Within rev-vdW-DF2, NH3 on NH/Mo(321) at a precoverage of 14.4 NH/nm² (1.11 nm² cell) (remark: the search may have missed a lower arrangement of the layer) is found to have a shortest bond from adsorbate N to surface Mo of 2.33 Å and a longest N-H bond length within the adsorbate of 1.04 Å.